Simulation summary

rev-vdW-DF2 predicts that BC* dissociation into B* and C* on the Al-terminated RuAl(100) surface (remark: not checked against measurements) has a reaction energy (each species adsorbed separately) of 1.43 eV.